## Cs₂MnSnSe₄ [Fddd]
r²SCAN+rVV10 results
electron occupation of the 5p subshell per tin atom: 2.2
electron occupation of the 4p subshell per selenium atom: 4.8
centre of gravity of the occupied Se 4p states with respect to the top of the valence band: -1.83 eV

## MgRu2Sn [Fm-3m]
r²SCAN results
shear modulus: 88.9 GPa
elastic modulus: 228 GPa
transverse contraction ratio: 0.28
crystallographic density Dx: 9.22 g/cm³
bulk modulus (K): 174 GPa
universal anisotropy: 0.45

## Mg₃Si₂O₅(OH)₄ [P31m]
r²SCAN+rVV10 results
principal component of the electric field gradient at the magnesium site: 0.65 ×10²¹ V/m²
(Vxx − Vyy)/Vzz at the Mg site: 0.56
magnitude of CQ(Mg): 3.12 MHz
Mg NQR frequency ν_NQR (highest line): 0.887 MHz
principal component of the electric field gradient at the silicon site: -2.04 ×10²¹ V/m²
(Vxx − Vyy)/Vzz at the Si site: 0.00

## PuBrCl [P3m1]
r²SCAN+rVV10 results
unscreened Drude plasma frequency ħω_p: 0.59 eV
smallest principal Drude plasma energy ħω_p: 0.31 eV
position of the lowest plasmon resonance: 12.52 eV
αs (opaque sample): 73 %
visible light transmission (VLT) through a 10 nm film: 86 %
spectral extent of optical hyperbolicity: 0.00 eV

## SnP4 [P21/c]
r²SCAN results
remark: metallic, and in good metals electrons carry most of the heat
K/μ: 2.05
speed of longitudinal sound waves: 4.13 km s⁻¹
transverse wave speed cT: 2.24 km s⁻¹
mean sound velocity vm: 2.50 km s⁻¹
θ_Debye: 265 K
κ_min: 0.60 W m-1 K-1

## CsCrSnSe4 [Pm]
r²SCAN+rVV10 results
principal component of the electric field gradient at the cesium site: -12.6 ×10²¹ V/m²
(Vxx − Vyy)/Vzz at the Cs site: 0.56
magnitude of CQ(Cs): 1.05 MHz
Cs NQR frequency ν_NQR (highest line): 0.217 MHz
principal component of the electric field gradient at the chromium site: -0.49 ×10²¹ V/m²
(Vxx − Vyy)/Vzz at the Cr site: 0.89

## SrMn₃P₂ [C2/m]
r²SCAN results
mean Bader charge on strontium atoms: 1.41 e
mean Bader charge on manganese atoms: 0.53 e
mean Bader charge on phosphorus atoms: -1.49 e

## Sr₂AgSi₃ [Fmmm]
r²SCAN results
density of states at the Fermi energy: 0.12 per eV per atom

## NiTeO₄ [Imma]
r²SCAN+U results
mean Ni spin moment together with the spin it induces in its surroundings: 2 μB

## Ca2Pt6Si [C2/m]
r²SCAN results
elastic stiffness C44: 30.5 GPa
elastic stiffness C55: 51.9 GPa
elastic stiffness C66: 82.9 GPa
elastic stiffness C15: 9.1 GPa
elastic stiffness C25: -0.3 GPa
elastic stiffness C35: 8.5 GPa

## V₂O₃ (divanadium trioxide) [P1̄]
r²SCAN+U results
distance between the nearest vanadium and oxygen atoms: 1.93 Å

## MgPtAu₄ [C2/c]
r²SCAN results
5d-projected local density of states at the Fermi level per eV per platinum atom: 0.41
5d-projected local density of states at the Fermi level per eV per gold atom: 0.098